{"formula": "SiC", "sg": "F-43m", "case": "N substituting for C at an undissociated screw dislocation, Burgers vector 1/2⟨110⟩, line along ⟨110⟩, core structure: glide set, reconstructed with a double period, one defect per 12.3 Å of line", "xc": "HSE06 on r2SCAN geometries", "remark": "the same calculation in r2SCAN missed its lab check in Si; for the charge and state that HSE06 prefers", "defect–dislocation binding energy at E_F = E_V + 0.49 eV, positive for attraction [eV]": 0.35, "defect–dislocation binding energy at E_F = E_V + 2.23 eV, positive for attraction [eV]": 1.29}
{"formula": "GaAs", "sg": "F-43m", "case": "interstitial Zn at the Ga core of the perfect 60° dislocation, Burgers vector 1/2⟨110⟩, line along ⟨110⟩, glide plane (111), core structure: glide set, with a 5/7 ring and a single period, one defect per 16.0 Å of line", "xc": "dielectric-dependent r2SCAN hybrid on r2SCAN geometries", "remark": "the same calculation in r2SCAN missed its lab check in Si; the core shifts or is rebuilt, so it depends on the defects' spacing", "binding energy to the dislocation (positive = attractive) for a mid-gap Fermi level, charge state 0 at the core and +2 in the bulk [eV]": 1.39}
{"formula": "InP", "sg": "F-43m", "case": "Si_P at the In-core Lomer edge dislocation, Burgers vector 1/2⟨110⟩, line along ⟨110⟩, glide plane (001), core structure: 5/7 ring, one defect per 16.7 Å of line", "xc": "r²SCAN", "remark": "this method missed its lab check in Si; the core shifts or is rebuilt, so it depends on the defects' spacing; the crystal between the cell's cores is strongly sheared", "binding energy to the dislocation in charge state 0 (positive = attractive) [eV]": 0.98}
{"formula": "Si", "sg": "Fd-3m", "case": "Ag substituting for Si at the 90° Shockley partial, Burgers vector 1/6⟨112⟩, line along ⟨110⟩, glide plane (111), core structure: glide set, with the double-period reconstruction, one defect per 15.4 Å of line", "xc": "dielectric-dependent r2SCAN hybrid on r2SCAN geometries", "remark": "the same calculation in r2SCAN missed its lab check", "binding energy to the dislocation (positive = attractive) for a mid-gap Fermi level, charge state -1 at the core and 0 in the bulk [eV]": 1.34}